{"compound": "UNi4As2", "space_group": "P42/mnm", "system": "interstitial C", "method": "r2SCAN", "binding energy of one added C atom [eV]": -1.87, "volume that one added C atom takes up [Å³]": 10.9, "change of the cell's net moment with one C atom added [μB]": 0.21}